First-principles data

the tetragonal WSi2 (001) surface [I4/mmm, #139] (7.9 Å film) was studied in GGA-PBEsol, where its density of states within about 0.2 eV of the Fermi energy equals 0.607 states/eV per atom.

the Ni2CoSi6 (10-10) surface [P-3m1, #164] (13.1 Å film) was studied in LDA, where its density of states within about 0.2 eV of the Fermi energy equals 0.280 states/eV per atom.